{"compound": "CsK2YCl6", "space_group": "Fm-3m, cubic", "method": "r2SCAN+rVV10", "εp of occupied Cs states [eV]": -5.49}
{"compound": "CsMg2F5", "space_group": "Imma, orthorhombic", "method": "r2SCAN", "εp of occupied Cs states [eV]": -4.57, "offset of the lower fluorine p-band edge above the upper cesium p-band edge [eV]": 0.72}
{"compound": "elpasolite Cs2NaYF6", "space_group": "Fm-3m", "method": "r2SCAN", "εp of occupied Cs states [eV]": -4.16}